{"formula": "ZrTiPd(110) surface", "sg": "I4mm, #107", "case": "d_slab = 11.2 Å", "xc": "EAM (force field)", "surface energy σ [J m⁻²]": 1.47}